Calculated properties

ωB97M-V//r2SCAN+rVV10 gives tricarbonyl(trimethylenemethane)ruthenium adsorbed on a full inhibitor layer of 3-hexyne (bound by hexyne + H* → C6H11*; 2.7 per nm²), less one molecule per cell, on OH-terminated amorphous TiO2 (4.1 OH nm⁻²) (lateral cell area: 1.46 nm²) (remark: not checked against measurements; one patch of a glass that a learned potential made) an energy change on adsorption of the intact molecule (negative if bound) of -0.78 eV.
optB88-vdW//r2SCAN+rVV10 gives H2 adsorbed on a full inhibitor layer of (diethylamino)trimethylsilane (bound by SiMe3(NEt2) + H* → SiC3H9* + C4H11N; 2.8 per nm²) on OH-terminated amorphous SiO2 (4.1 OH nm⁻²) (lateral cell area: 1.45 nm²) (remark: r2SCAN+rVV10 missed its lab check on layers' densities and losses; one patch of a glass that a learned potential made; the slab has a lower form) an energy change on adsorption of the intact molecule (negative if bound) of -0.05 eV.
ωB97M-V//r2SCAN+rVV10 predicts that tricarbonyl(cycloheptatriene)molybdenum adsorbed on a full inhibitor layer of aniline (bound by aniline + OH* → C6H6N* + H2O; 4.5 per nm²), less one molecule per cell, on OH-terminated amorphous Al2O3 (7.2 OH nm⁻²) (lateral cell area: 1.11 nm²) (remark: not checked against measurements; one patch of a glass that a learned potential made; the slab has a lower form) has an energy change on adsorption of the intact molecule (negative if bound) of -0.79 eV.
r2SCAN+rVV10 gives pentakis(dimethylamido)tantalum adsorbed on a full inhibitor layer of butanethiol (bound by BuSH → C4H9* + S* + ½ H2; 2.7 per nm²) on bare W(110) (1.48 nm² cell) (remark: not checked against measurements) an energy change on adsorption of the intact molecule (negative if bound) of -0.96 eV.
rev-vdW-DF2//r2SCAN+rVV10 predicts that (cyclopentadienyl)tris(dimethylamido)hafnium adsorbed on a full inhibitor layer of acetylacetone (enol) (bound by Hacac → C5H7O2* + ½ H2; 2.7 per nm²), less one molecule per cell, on bare Cu(111) surface (lateral cell area: 1.48 nm²) (remark: not checked against measurements) has an energy change on adsorption of the intact molecule (negative if bound) of -0.93 eV.
optB88-vdW//r2SCAN+rVV10 predicts that H2O adsorbed on a full inhibitor layer of aniline (bound by aniline + OH* → C6H6N* + H2O; 2.7 per nm²) on a-MoO3 surface (4.1 OH nm⁻²) representing the native oxide of molybdenum (lateral cell area: 1.46 nm²) (remark: r2SCAN+rVV10 missed its lab check on layers' densities and losses; one patch of a glass that a learned potential made) has an energy change on adsorption of the intact molecule (negative if bound) of -0.53 eV.
r2SCAN+rVV10 gives aniline adsorbed on a-Si3N4 with 4.3 F/nm² and 4.3 NH/nm² (lateral cell area: 1.16 nm²) (remark: not checked against measurements; one patch of a glass that a learned potential made; the slab has a lower form) an energy change on adsorption of the intact molecule (negative if bound) of -0.92 eV.
r2SCAN+rVV10 gives bis(2,4-dimethylpentadienyl)ruthenium adsorbed on a full inhibitor layer of (dimethylamino)trimethylsilane (bound by SiMe3(NMe2) → SiC5H14N* + ½ H2; 1.9 per nm²) on bare Ru(0001) (1.57 nm² cell) (remark: not checked against measurements) an energy change on adsorption of the intact molecule (negative if bound) of -0.33 eV.
HSE06-D3(BJ)//r2SCAN+rVV10 gives HfI4 adsorbed on a full inhibitor layer of butylphosphonic acid (bound by BuPO3H2 + OH* → PC4H10O3* + H2O; 3.3 per nm²) on OH-terminated amorphous HfO2 (6.7 OH nm⁻²) (lateral cell area: 1.19 nm²) (remark: not checked against measurements; one patch of a glass that a learned potential made) an energy change on adsorption of the intact molecule (negative if bound) of -0.85 eV.
r2SCAN+rVV10 predicts that MoO2Cl2 adsorbed on a full inhibitor layer of acetic acid (bound by AcOH → C2H3O2* + ½ H2; 6.8 per nm²), less one molecule per cell, on bare Co(0001) surface (lateral cell area: 1.47 nm²) (remark: not checked against measurements; the inhibitors move aside, over an unknown barrier) has an energy change on adsorption of the intact molecule (negative if bound) of -1.68 eV.
r2SCAN+rVV10 gives bis(ethylbenzene)molybdenum adsorbed on a full inhibitor layer of butanal (bound by butanal → C4H7O* + ½ H2; 5.6 per nm²) on clean (100)-oriented TiN surface (lateral cell area: 1.78 nm²) (remark: not checked against measurements; its electronic state is in doubt) an energy change on adsorption of the intact molecule (negative if bound) of -0.69 eV.
r2SCAN+rVV10 predicts that HfCl4 adsorbed on a full inhibitor layer of butanethiol (bound by BuSH → C4H9S* + H*; 5.1 per nm²) on bare C54-TiSi2(001) (1.57 nm² cell) (remark: not checked against measurements; the slab has a lower form) has an energy change on adsorption of the intact molecule (negative if bound) of -0.40 eV.
r2SCAN+rVV10 predicts that butylphosphonic acid adsorbed on bare Pt(111) (1.07 nm² cell) (remark: its electronic state is in doubt) has an energy change on adsorption of the intact molecule (negative if bound) of -1.63 eV.
r2SCAN+rVV10 gives (dimethylamino)dimethyl(octyl)silane adsorbed on bare Mo(110) surface (lateral cell area: 1.54 nm²) (remark: crowded by its periodic images) an energy change on adsorption of the intact molecule (negative if bound) of -2.14 eV.
rev-vdW-DF2//r2SCAN+rVV10 gives MoCl5 adsorbed on bare Rh(111) surface (lateral cell area: 0.99 nm²) (remark: this method missed its lab check on desorption; its electronic state is in doubt; r2SCAN+rVV10's magnetism here may be an artefact) an energy change on adsorption of the intact molecule (negative if bound) of -4.32 eV.
optB88-vdW//r2SCAN+rVV10 predicts that tetrakis(dimethylamido)molybdenum adsorbed on Cu2O(100) with 5.6 bridging OH per nm² (a model of copper's native oxide) (1.43 nm² cell) (remark: not checked against measurements) has an energy change on adsorption of the intact molecule (negative if bound) of -1.16 eV.
r2SCAN+rVV10 gives MoCl5 adsorbed on a full inhibitor layer of aniline (bound by aniline + OH* → C6H6N* + H2O; 2.3 per nm²) on hydroxylated m-ZrO2(-111) with 4.5 bridging OH/nm² (lateral cell area: 1.33 nm²) (remark: not checked against measurements) an energy change on adsorption of the intact molecule (negative if bound) of -2.14 eV.
optB88-vdW//r2SCAN+rVV10 predicts that tricarbonyl(trimethylenemethane)ruthenium adsorbed on a full inhibitor layer of (dimethylamino)trimethylsilane (bound by SiMe3(NMe2) + H* → SiC3H9* + C2H7N; 2.5 per nm²), less one molecule per cell, on disordered RuO2 layer on Ru(0001), with 3.8 OH per nm² (a model of ruthenium's native oxide) (1.57 nm² cell) (remark: not checked against measurements; its electronic state is in doubt; one patch of a glass that a learned potential made) has an energy change on adsorption of the intact molecule (negative if bound) of -0.64 eV.